| formula | space group | case | method | remark | cleavage energy E_cl [J m-2] |
|---|---|---|---|---|---|
| beta-indium monoselenide | P6₃/mmc | free-standing 2D crystal, 3 layers thick | PBE+D3(BJ) | - | 0.3 |
| 1T-hafnium disulfide | P-3m1 | free-standing 2D crystal, 2 layers thick | PBE+D3(BJ) | - | 0.4 |
| Bi2Sb2SeTe5 | C2/m | sheet, 2 layers | PET-MAD-S 1.6+D3(BJ) (machine-learned potential) | - | 0.3 |
| HfSnS₂Se₂ | Pm | free-standing 2D crystal, 1 monolayer | SevenNet-0+D3(BJ) (machine-learned potential) | - | 0.3 |
| ZnBi2Se4 | R-3m | sheet, 1 layer | PBEsol+D3 | - | 0.5 |
| Ta2WS6 | Cm | sheet, 1 layer | PBE+D3(BJ) | - | 0.6 |
| Re₃Te₂Se₂Br | P-1 | free-standing 2D crystal, 1 monolayer | PET-OMat-S+D3(BJ) (machine-learned potential) | - | 0.4 |
| beta-tellurium dioxide | Pbca | free-standing 2D crystal, 2 layers thick | SevenNet-0+D3(BJ) (machine-learned potential) | - | 0.6 |
| MgZnBr₄ | C2/m | free-standing 2D crystal, 1 monolayer | PET-OMAD-S+D3(BJ) (machine-learned potential) | - | 0.3 |
| gallium selenide | C2/m | free-standing 2D crystal, 3 layers thick | PET-MAD-S 1.6+D3(BJ) (machine-learned potential) | - | 0.2 |
| Hf₂ZrS₆ | P-31m | free-standing 2D crystal, 2 layers thick | PBE+D3(BJ) | - | 0.4 |
| 2H-SnS2 | P-3m1 | sheet, 4 layers | PBE+D3(BJ) | - | 0.3 |
| Zn₃SiSe | P3m1 | free-standing 2D crystal, 1 monolayer | r2SCAN+D3(BJ) | - | 0.4 |
| HfZrSn₂S₈ | Pm | free-standing 2D crystal, 1 monolayer | PET-OMat-S+D3(BJ) (machine-learned potential) | - | 0.4 |
| Al2InGaTeSe3 | Cm | sheet, 2 layers | MACE-MPA-0+D3(BJ) (machine-learned potential) | - | 0.3 |
| 2H-tungsten disulfide | - | free-standing 2D crystal, 1 monolayer | LDA | - | 0.3 |
| Hf₃TiS₈ | P2/m | free-standing 2D crystal, 1 monolayer | PBE+D3(BJ) | - | 0.4 |
| 3R-MoSSe | R3m | free-standing 2D crystal, 2 layers thick | PET-OMAD-S+D3(BJ) (machine-learned potential) | - | 0.9 |
| WSSe | P3m1 | free-standing 2D crystal, 3 layers thick | PET-MAD-S 1.6+D3(BJ) (machine-learned potential) | - | 0.5 |
| ScSbSTe₂ | Cm | free-standing 2D crystal, 2 layers thick | PBE+D3(BJ) | - | 0.4 |
| InGaSe₂ | Cm | free-standing 2D crystal, 2 layers thick | rVV10 | - | 0.4 |
| MoReS₄ | Pm | free-standing 2D crystal, 2 layers thick | PBE+D3(BJ) | - | 0.6 |
| HfZrS₄ | C2/m | free-standing 2D crystal, 1 monolayer | PBE+D3(BJ) | - | 0.4 |
| Sn₃S₂Se₄ | Cm | free-standing 2D crystal, 2 layers thick | MACE-MPA-0+D3(BJ) (machine-learned potential) | - | 0.4 |
| Sn₃GeS₈ | P2/m | free-standing 2D crystal, 2 layers thick | r2SCAN+D3(BJ) | - | 0.3 |
| TaSTe | R3m | free-standing 2D crystal, 2 layers thick | PBE+D3(BJ) | - | 0.6 |
| NbWS₄ | Cm | free-standing 2D crystal, 1 monolayer | PBE+D3(BJ) | - | 0.6 |
| CuGaI₄ | C2/m | free-standing 2D crystal, 2 layers thick | PBE+D3(BJ) | - | 0.3 |
| TiSnS4 | C2/m | sheet, 2 layers | LDA | - | 0.3 |
| MoReS₂Se₂ | Cm | free-standing 2D crystal, 2 layers thick | PBE+D3(BJ) | - | 0.6 |
| Bi2In2As3Br3 | Cm | sheet, 2 layers | PBE+D3(BJ) | - | 0.5 |
| hafnium pentatelluride | Cmcm | free-standing 2D crystal, 1 monolayer | r2SCAN+D3(BJ) | doubtful: the k-mesh, or the interpolation on it, may be too coarse | 0.3 |